Calculated properties

## K6InP2 (space group I4/mcm)
r2SCAN+rVV10 results
net moment: 0.00 μB per atom

## Pt2Cu (space group P63/mmc)
DFT (r2SCAN) results
net moment: 0.00 μB per atom

## MnSn$_{2}$ (space group I4/mcm)
DFT (r2SCAN) results
net moment: 0.00 μB per atom

## BaZr$_{2}$N$_{3}$ (space group P$\bar{3}$m1)
DFT (r2SCAN) results
net moment: 0.00 μB per atom

## FeNiPt2 (space group P4/mmm)
DFT (r2SCAN) results
net moment: 1.21 μB per atom

## BeMoO$_{4}$ (space group F$\bar{4}$3m)
DFT-PBEsol results
net moment: 0.00 μB per atom

## NaSr$_{3}$CBr$_{3}$ (space group I4$_{1}$32)
DFT (r2SCAN) results
net moment: 0.00 μB per atom

## Ta$_{2}$MoCo$_{20}$B$_{6}$ (space group Fm$\bar{3}$m)
DFT (r2SCAN) results
net moment: 0.82 μB per atom

## ScGaNb$_{2}$O$_{8}$ (space group Cm)
DFT (r2SCAN) results
net moment: 0.00 μB per atom

## AgVS$_{2}$ (space group Cm)
r2SCAN+rVV10 results
remark: the magnetic order is undecided
net moment: 0.50 μB per atom

## VS3 (space group Pnnm)
DFT (r2SCAN) results
net moment: 0.00 μB per atom

## Ni$_{5}$Mn$_{3}$O$_{12}$ (space group R$\bar{3}$)
r2SCAN+U results
net moment: 0.05 μB per atom

## InAs$_{3}$Te$_{6}$ (space group Cm)
HSEsol results
net moment: 0.00 μB per atom

## PbSe (space group I4$_{1}$/amd)
r2SCAN+rVV10 results
net moment: 0.00 μB per atom

## AgAlSi2As4 (space group I-4)
r2SCANh results
net moment: 0.00 μB per atom

## Dy3Er3Pb2B2 (space group Amm2)
DFT (r2SCAN) results
remark: 4f moments left out
net moment: 0.14 μB per atom